Computed values

At the r2SCAN+rVV10 level, the (10-13) surface plane of Fe2La2I in P63/mmc (LaFe termination above LaFe and I) shows a tensile surface stress averaged over directions of 0.4 N/m.
At the r2SCAN with HSE06 band edges level, a substitutional Ni impurity at the In site (NiIn) in In2BaO4 in P21/m (site multiplicity 2, Wyckoff letter e, coordinates 0.84 0.25 0.89) shows a unpaired electrons (charge +1) of 0.00, a unpaired electrons (charge 0) of 1 and a unpaired electrons (charge -1) of 2.
According to r2SCAN+rVV10 with HSE06 band edges, Li on Zn's site in Ag2ZnSiTe4 in I-4 has a transition level above valence band (0/-1) of 0.04 eV and a transition level below conduction band (0/-1) of 1.51 eV.
According to r2SCAN with HSE06 band edges, a missing O atom (VO) in strontium metaborate in Pbcn (Wyckoff 8d, x = 0.09, y = 0.24, z = 0.59) has a transition level above valence band (+2/0) of 3.54 eV, a transition level below conduction band (+2/0) of 3.29 eV, a transition level above valence band (0/-1) of 6.57 eV and a transition level below conduction band (0/-1) of 0.26 eV.
According to r2SCAN meta-GGA, the (001) surface of SrP2O6 in P21/c (ending in Sr over O, from the bulk band edges) has an electron affinity of -0.6 eV.
At the r2SCAN meta-GGA level, the (100) surface of Mn6Ga2C in P4/mmm (ending in Mn2Ga2 over Mn4C and, on the other side, ending in Mn4C over Mn2Ga2) shows a mean surface energy of 1.49 J/m² and a mean tensile surface stress averaged over directions of 1.6 N/m.
According to r2SCAN meta-GGA, the (100) surface plane of Ag8Ca19N7 in Fm-3m (Ag4N termination above 5 Ca) has a surface energy of 0.6 J/m2.
According to r2SCAN+rVV10, the (102) surface plane of Zn2HgMgSe4 in I-42m (Zn2HgMgSe4 termination above Zn2HgMgSe4) has a tensile surface stress averaged over directions of 0.3 N/m.
At the r2SCAN with HSE06 band edges level, interstitial H in Bi4V2O11 in P-1 (in the growth that favours it most) shows a formation energy with Fermi level in mid gap of 0.05 eV.
According to r2SCAN+rVV10, the (110) surface plane of Hg3MgTe4 in Pmn21 (HgTe termination above HgTe, HgTe and MgTe) has an outer atoms move out from slab middle (Te) of 0.14 Å and an outer atoms move out from slab middle (Hg) of -0.70 Å.
According to r2SCAN with HSE06 band edges, Cr at an interstitial site (Cr_i) in zinc-blende cadmium sulfide (in the growth environment that most promotes this defect) (remark: further charges may be stable) has a formation energy with Fermi level in mid gap of 0.99 eV.
At the r2SCAN meta-GGA level, the (001) surface plane of RuTa2 in I4/mmm (half a layer of Ru termination above Ta) shows an outer atoms move out from slab middle (Ru) of -0.29 Å.